{"compound": "Ba3Sr(1 0 0) surface", "space_group": "C2/m", "system": "15.3 Å thick film", "method": "DFT (PBEsol)", "density of states within about 0.2 eV of the Fermi level [states/eV per atom]": 1.676}
{"compound": "Sc3GeS2(11-20) surface", "space_group": "P-3m1", "system": "3.7 Å thick film", "method": "DFT-LDA", "density of states within about 0.2 eV of the Fermi level [states/eV per atom]": 0.525}
{"compound": "TiZn3", "system": "(0001)-oriented film, approximately 8 Å thick", "method": "rev-vdW-DF2", "density of states within about 0.2 eV of the Fermi level [states/eV per atom]": 0.884}
{"compound": "AgRu", "space_group": "R-3m", "method": "DFT-LDA", "density of states within about 0.2 eV of the Fermi level [states/eV per atom]": 1.353, "mean Fermi velocity [10⁵ m/s]": 3.597}
{"compound": "BaFeCoP2", "space_group": "I-4m2", "method": "DFT (PBEsol)", "density of states within about 0.2 eV of the Fermi level [states/eV per atom]": 0.445, "shear modulus (Hill average) [GPa]": 68.05, "Young's modulus (Hill average) [GPa]": 167.1, "elastic constant C11 [GPa]": 217.3, "elastic constant C12 [GPa]": 63.81, "elastic constant C13 [GPa]": 60.34}
{"compound": "HfTiNbSn(1 1 0) surface", "space_group": "P4mm", "system": "12.3 Å thick film", "method": "r2SCAN meta-GGA", "density of states within about 0.2 eV of the Fermi level [states/eV per atom]": 0.921}
{"compound": "VMo8(1 1 0) surface", "space_group": "I4/mmm", "system": "13.2 Å thick film", "method": "HSE06 hybrid DFT", "density of states within about 0.2 eV of the Fermi level [states/eV per atom]": 0.536}
{"compound": "VNiGe(1 1 0) surface", "space_group": "Pnma", "system": "9.3 Å thick film", "method": "GAM", "density of states within about 0.2 eV of the Fermi level [states/eV per atom]": 1.020}
{"compound": "CsRu2As2(1 0 1) surface", "space_group": "I4/mmm", "system": "11.6 Å thick film", "method": "r2SCAN+D3(BJ)-ATM", "density of states within about 0.2 eV of the Fermi level [states/eV per atom]": 0.691}
{"compound": "MnAl2(0 1 0) surface", "space_group": "Fddd", "system": "3.9 Å thick film", "method": "r2SCAN meta-GGA", "density of states within about 0.2 eV of the Fermi level [states/eV per atom]": 0.578, "spin polarisation near the Fermi level [%]": -26.96, "largest spin moment on one atom [μB]": 3.864}
{"compound": "VMoNbS6", "space_group": "Cm", "system": "isolated sheet, 2-layer-thick film", "method": "optB88-vdW", "density of states within about 0.2 eV of the Fermi level [states/eV per atom]": 0.400}
{"compound": "BaAu2InBi(1 0 0) surface", "space_group": "I-4m2", "system": "9.4 Å thick film", "method": "DFT (PBEsol)", "density of states within about 0.2 eV of the Fermi level [states/eV per atom]": 0.493}
{"compound": "V4Ru3Co(1 1 0) surface", "space_group": "P4/mmm", "system": "10.5 Å thick film", "method": "r2SCAN meta-GGA", "remark": "doubtful", "density of states within about 0.2 eV of the Fermi level [states/eV per atom]": 0.857, "spin polarisation near the Fermi level [%]": 6.26, "largest spin moment on one atom [μB]": 1.627}
{"compound": "Ce2Ni2Sn(0 1 0) surface", "space_group": "Immm", "system": "11.5 Å thick film", "method": "DFT (PBEsol)", "density of states within about 0.2 eV of the Fermi level [states/eV per atom]": 2.135, "spin polarisation near the Fermi level [%]": 43.48, "largest spin moment on one atom [μB]": 0.596}
{"compound": "diyttrium carbide", "space_group": "P-3m1", "method": "r2SCAN meta-GGA", "density of states within about 0.2 eV of the Fermi level [states/eV per atom]": 0.861, "mean Fermi velocity [10⁵ m/s]": 2.252}
{"compound": "Ti5In4", "system": "(110)-oriented film, around 7 angstroms thick, outermost indium swapped out for lead", "method": "DFT (PBEsol)", "density of states within about 0.2 eV of the Fermi level [states/eV per atom]": 1.155}